Simulation summary

NaMn2SbSe (space group I4mm) | r2SCAN+rVV10 | maximum local magnetic moment 4.01 μ_B | saturation magnetization 0.00 T | energy of the lowest non-ferromagnetic order relative to the ferromagnetic state -395 meV per magnetic atom
RaSn2P2 (space group I4_1/amd) | r²SCAN | magnetic moment per atom 0.00 μB per atom
KCd4P3 (space group R-3m) | r²SCAN | low-frequency dielectric constant 26.3
K6Na(AsF6)7 (space group P-3) | r2SCAN+rVV10 | magnetic moment per atom 0.00 μB per atom